Al2CS [R3m], +2% uniaxial strain along [11-20] by optB86b-vdW (remark: without LO-TO splitting) => maximum zone-center phonon frequency (no LO-TO splitting) 723 1/cm